Computed values

Calculations on tetragonal MnRh2Ir [I4/mmm, no. 139] with r²SCAN yield a volume-normalised absorption cross-section of a small spherical particle in water over 400–700 nm of 7.7 μm²/μm³ and a volume-normalised absorption cross-section of a small spherical particle in water over 700–1350 nm of 2.6 μm²/μm³. Calculations on orthorhombic Ti2Zn [Cmcm, no. 63] with r²SCAN yield a volume-normalised absorption cross-section of a small spherical particle in water over 400–700 nm of 12 μm²/μm³ and a volume-normalised absorption cross-section of a small spherical particle in water over 700–1350 nm of 4.3 μm²/μm³. Calculations on trigonal Rh4IrPt7 [P-3m1, no. 164] with r²SCAN yield a volume-normalised absorption cross-section of a small spherical particle in water over 400–700 nm of 8.1 μm²/μm³ and a volume-normalised absorption cross-section of a small spherical particle in water over 700–1350 nm of 1.5 μm²/μm³. Calculations on cubic ordered W0.25Mo0.75 [Pm-3n, no. 223] with r²SCAN yield a volume-normalised absorption cross-section of a small spherical particle in water over 400–700 nm of 9.9 μm²/μm³ and a volume-normalised absorption cross-section of a small spherical particle in water over 700–1350 nm of 2.5 μm²/μm³. Calculations on Ti3Ru4In [R-3m] with r²SCAN yield a volume-normalised absorption cross-section of a small spherical particle in water over 400–700 nm of 6.8 μm²/μm³ and a volume-normalised absorption cross-section of a small spherical particle in water over 700–1350 nm of 2.2 μm²/μm³. With r²SCAN, we obtain for monoclinic Zr5TiIr6 [C2/m, no. 12] a volume-normalised absorption cross-section of a small spherical particle in water over 400–700 nm of 10 μm²/μm³ and a volume-normalised absorption cross-section of a small spherical particle in water over 700–1350 nm of 4.4 μm²/μm³. With r2SCAN+rVV10, we obtain for AuInZrTe3 [Cmcm] a volume-normalised absorption cross-section of a small spherical particle in water over 400–700 nm of 12 μm²/μm³ and a volume-normalised absorption cross-section of a small spherical particle in water over 700–1350 nm of 2.8 μm²/μm³. Calculations on monoclinic Mg8Rh2Ir [C2/m, no. 12] with r²SCAN yield a volume-normalised absorption cross-section of a small spherical particle in water over 400–700 nm of 19 μm²/μm³ and a volume-normalised absorption cross-section of a small spherical particle in water over 700–1350 nm of 5.7 μm²/μm³.